| crystal | space group | case | method | remark | result |
|---|---|---|---|---|---|
| monoclinic InSbSe$_{2}$ | C2/c, #15 | - | r²SCAN | - | E$_{f}$ -0.33 eV/atom |
| tetragonal GaGeLiO$_{4}$ | I-4, #82 | - | GGA-PBEsol | - | minimum optical phonon frequency ω$_{min}$ at the Γ point (imaginary modes negative) 201.4 cm^-1 |
| tetragonal LaPd$_{6}$Zr | P4/mmm, #123 | [100] axis strained uniaxially by -0.75% | r²SCAN | - | mean atomic volume 17.2 Å^3/atom |
| trigonal Ca$_{6}$I$_{6}$O$_{2}$S | P-31m, #162 | - | r²SCAN+D3(BJ) | - | elastic stiffness constant C$_{13}$ 8.64 GPa; elastic stiffness constant C$_{33}$ 34.15 GPa; elastic stiffness constant C$_{44}$ 6.81 GPa; Voigt-Reuss-Hill Poisson ratio ν$_{VRH}$ 0.327 |
| tetragonal Al$_{2}$CoMn | P4/mmm, #123 | constrained to the MnCoZn$_{2}$ lattice | PBEsol+DMFT | - | largest paramagnetic-state d-shell local moment at long times 2.558 μ_B; largest equal-time local magnetic moment of any d shell 2.928 μ_B |
| tetragonal Al$_{3}$As$_{2}$CuS$_{2}$ | P-4m2, #115 | - | GGA-PBEsol | - | minimum optical phonon frequency ω$_{min}$ at the Γ point (imaginary modes negative) 65.61 cm^-1 |
| tetragonal CaOsPtSi$_{2}$ | I-4m2, #119 | - | SevenNet-l3i5 (machine-learned potential) | without LO-TO splitting | highest-frequency Γ mode without LO–TO splitting 398 cm^-1 |
| hexagonal AgMg$_{3}$RhY$_{3}$Zn | P-6, #174 | - | r²SCAN | - | E$_{f}$ -0.44 eV/atom |
| D022 Pt$_{3}$V | - | [001] axis strained uniaxially by -2% | PBEsol+DMFT | - | largest paramagnetic-state d-shell local moment at long times 0.623 μ_B; largest equal-time local magnetic moment of any d shell 1.964 μ_B; quasiparticle mass enhancement 1.358 |
| cubic AgCr$_{2}$S$_{4}$ | Fd-3m, #227 | ↑↑ spin arrangement | AM05 | - | net magnetic moment μ 0.72 μ_B/atom |
| orthorhombic AuIn$_{3}$Sr$_{4}$ | Pmm2, #25 | - | HSE | - | theoretical bandgap 0.00 eV |
| tetragonal AgCu$_{2}$Fe | I-4m2, #119 | - | HSEsol | - | net magnetic moment μ 0.85 μ_B/atom |